DFT (PBE) run on PdZrF6 in R-3 finished: density = 3.60 g/cc, energy relative to competing phases = 0 meV per atom, crystal binding energy relative to isolated atoms = 4.84 eV atom⁻¹
r2SCAN+rVV10 run on FeF2·2H2O in Immm finished: density = 2.70 g/cc, energy relative to competing phases = 54 meV per atom, crystal binding energy relative to isolated atoms = 3.87 eV atom⁻¹
r2SCAN meta-GGA run on U4Se3S5 in Pm finished: density = 8.49 g/cc, energy relative to competing phases = 9 meV per atom, crystal binding energy relative to isolated atoms = 5.43 eV atom⁻¹
r2SCAN meta-GGA run on Ca2PtGa in Amm2 finished: density = 5.78 g/cc, energy relative to competing phases = 43 meV per atom, crystal binding energy relative to isolated atoms = 3.97 eV atom⁻¹, DOS(E_F) = 0.51 per eV per atom
r2SCAN+U+rVV10 run on FeCrO4Br in Imm2 finished: density = 3.55 g/cc, energy relative to competing phases = 156 meV per atom
DFT (PBE) run on Ni3S2 in R32 finished: density = 5.91 g/cc, crystal binding energy relative to isolated atoms = 4.45 eV atom⁻¹, DOS(E_F) = 0.42 per eV per atom [expt.: density 5.867 g/cm³ (rhombohedral, 300 K), cohesive energy 4.3 eV per atom]
r2SCAN meta-GGA run on MgZn2P2 in P-3m1 finished: density = 4.17 g/cc, energy relative to competing phases = -28 meV per atom, crystal binding energy relative to isolated atoms = 2.77 eV atom⁻¹
r2SCAN+rVV10 run on Pb2FeRuO6 in R3 finished: density = 9.10 g/cc, energy relative to competing phases = 29 meV per atom, crystal binding energy relative to isolated atoms = 4.86 eV atom⁻¹
r2SCAN meta-GGA run on ScPtSn in P-62c finished: density = 10.20 g/cc, crystal binding energy relative to isolated atoms = 5.40 eV atom⁻¹, DOS(E_F) = 0.44 per eV per atom
r2SCAN meta-GGA run on NaMn2P2 in I4/mmm finished: density = 3.74 g/cc, energy relative to competing phases = 34 meV per atom, crystal binding energy relative to isolated atoms = 3.48 eV atom⁻¹, DOS(E_F) = 0.16 per eV per atom
DFT (PBE) run on LuZrNS in R3m finished: density = 8.29 g/cc, energy relative to competing phases = 53 meV per atom, crystal binding energy relative to isolated atoms = 6.40 eV atom⁻¹, DOS(E_F) = 0.07 per eV per atom
r2SCAN+rVV10 run on Li2CaSiS4 in I-42m finished: density = 2.29 g/cc, energy relative to competing phases = -4 meV per atom, crystal binding energy relative to isolated atoms = 4.36 eV atom⁻¹